Calculated properties

[DFT-r2SCAN] GeSiN2O in Cc, no. 9: bulk modulus = 104 GPa
[MACE-MPA-0 (machine-learned potential)] FeBi2 in Pnnm (remark: doubtful: it relaxed to a cell whose proportions differ from the given one's by over 8%): bulk modulus = 53 GPa
[PET-MAD-S 1.6 (machine-learned potential)] ordered InP0.4As0.6 in R3m, no. 160: bulk modulus = 59 GPa
[PET-OMat-S (machine-learned potential)] LiNbCu4 in F-43m, no. 216: bulk modulus = 113 GPa
[DFT (LDA)] Cu2InGaO4 in P2/m, no. 10: bulk modulus = 169 GPa
[PET-MAD-S 1.6 (machine-learned potential)] Pt4AlGa3Ge4 in P-43m: bulk modulus = 114 GPa
[DFT-PBEsol] FeNi5Ga2 in I4/mmm, no. 139: bulk modulus = 200 GPa
[PET-OMat-S (machine-learned potential)] Mg2CdZnO4 in P3m1, no. 156: bulk modulus = 109 GPa
[DFT-PBEsol] CdScInO4 in Imma, no. 74: bulk modulus = 146 GPa
[PET-OMat-S (machine-learned potential)] Zn3Al in P63/mmc, no. 194: bulk modulus = 67 GPa
[MACE-MPA-0 (machine-learned potential)] Mn2FeIn in F-43m, no. 216 (remark: not the ground state): bulk modulus = 101 GPa
[DFT-PBEsol] YTaAs in I4/mmm, no. 139: bulk modulus = 126 GPa
[DFT-PBEsol] ScRhNi2 in P4/mmm, no. 123: bulk modulus = 179 GPa
[MACE-MPA-0 (machine-learned potential)] CaLaAuCu in F-43m, no. 216: bulk modulus = 50 GPa
[DFT-PBEsol] Ti2Ir2NiCuAl2 in P-4m2, no. 115: bulk modulus = 203 GPa
[PET-MAD-S 1.6 (machine-learned potential)] RuPtRhAl3 in Amm2, no. 38: bulk modulus = 166 GPa